Simulation summary

[r²SCAN+rVV10] XeF2 adsorbed on bare wurtzite ZnO(10-10), coverage 0.75 per nm², intact (remark: not checked against measurements; at best metastable, as a reacted form is lower in r2SCAN+rVV10): E_ad (negative values indicate attraction to the surface) = -0.88 eV
[optB88-vdW//rev-vdW-DF2] Ir(acac)3 on Ir(111) precovered with 15.5 × 10¹⁴ Zn atoms/cm², 1.61 nm² cell, acac: acetylacetonate (remark: the same calculation in rev-vdW-DF2 missed its lab check on clean surfaces): adsorption energy, with more negative values meaning stronger binding = -0.71 eV
[optB88-vdW//rev-vdW-DF2] NiCp(NO) adsorbed on Al/Ni-terminated NiAl(110) precovered with 2.1 CH3CH(CH2)CH3 per nm², supercell area of 0.94 nm² (remark: the same calculation in rev-vdW-DF2 missed its lab check on clean surfaces): adsorption energy, with more negative values meaning stronger binding = -2.47 eV, ΔE_ads relative to the clean surface (positive = weaker adsorption) = -0.24 eV
[rev-vdW-DF2] Ru(dmbd)(CO)3 adsorbed on Ru(10-15) precovered with 5.9 CO per nm², 1.69 nm² cell, dmbd: 2,3-dimethylbutadiene (remark: this method missed its lab check on clean surfaces): adsorption energy, with more negative values meaning stronger binding = -4.36 eV
[HSE06-D3//r²SCAN+rVV10] adsorbed SnCl₄ on Si(111):H with every surface Si site bearing one H, coverage 0.87 × 10¹⁴ cm⁻², molecular state (remark: not checked against measurements): E_ad (negative values indicate attraction to the surface) = -0.49 eV
[rev-vdW-DF2] atomic iodine adsorbed on the Si-terminated (110) surface of Mo₃Si with 17.7 preadsorbed molybdenum atoms per nm², supercell area of 1.35 nm² (remark: this method missed its lab check on clean surfaces): adsorption energy, with more negative values meaning stronger binding = -4.34 eV, ΔE_ads relative to the clean surface (positive = weaker adsorption) = -1.78 eV
[rev-vdW-DF2] [CH3][N]1[SiH]2[N]([CH3])[C]12[CH3] adsorbed on Ni(111) (remark: this method missed its lab check; some starts fell apart, so it may be short-lived): adsorption energy, with more negative values meaning stronger binding = -3.61 eV, formation energy referenced to gas-phase CH₄, NH₃, SiH₄ and H₂ = 1.76 eV
[r²SCAN+rVV10//rev-vdW-DF2] Rh(CH2CHCH2)(CO)2 adsorbed on Rh(211) precovered with 7.5 NH per nm², 1.07 nm² cell (remark: the same calculation in rev-vdW-DF2 missed its lab check on clean surfaces; the layer rearranges into a higher form than its reference, and a lower one may exist; the slab's lower magnetic state isn't used): adsorption energy, with more negative values meaning stronger binding = -2.71 eV, ΔE_ads relative to the clean surface (positive = weaker adsorption) = 2.19 eV
[rev-vdW-DF2//r²SCAN+rVV10] B₂H₆ on non-crystalline HfO₂ with 6.7 F per nm², coverage 0.84 × 10¹⁴ cm⁻², molecular state (remark: not checked against measurements; one small patch, and a learned potential made the glass; the surface is metastable, as it has a lower form): E_ad (negative values indicate attraction to the surface) = -0.45 eV
[r²SCAN+rVV10//rev-vdW-DF2] AlCl₃* on Al₃Ti(110) (Al-terminated) with 17.9 Ti per nm² pre-adsorbed, supercell area of 1.4 nm² (remark: the same calculation in rev-vdW-DF2 missed its lab check on clean surfaces; the surface itself rearranges; may include the slab's own magnetism; the program warned about an electronic state; an adsorbed state may be short-lived; it may split as it lands): adsorption energy, with more negative values meaning stronger binding = -3.64 eV, ΔE_ads relative to the clean surface (positive = weaker adsorption) = -1.50 eV
[optB88-vdW//rev-vdW-DF2] atomic I adsorbed on Si-terminated TaSi2(10-12) precovered with 9.2 Cl per nm², 1.53 nm² cell (remark: the same calculation in rev-vdW-DF2 missed its lab check on clean surfaces; the surface itself rearranges; the layer has a lower arrangement that the search missed; may include a further rebuilding of the surface; the layer is metastable): adsorption energy, with more negative values meaning stronger binding = -1.38 eV, ΔE_ads relative to the clean surface (positive = weaker adsorption) = 1.37 eV
[RPBE//rev-vdW-DF2] RuCp2 adsorbed on Al-terminated RuAl(100) precovered with 3.1 CH3CH(CH2)CH3 per nm², 1.61 nm² cell (remark: the same calculation in rev-vdW-DF2 missed its lab check on clean surfaces): adsorption energy, with more negative values meaning stronger binding = 1.06 eV, ΔE_ads relative to the clean surface (positive = weaker adsorption) = 0.89 eV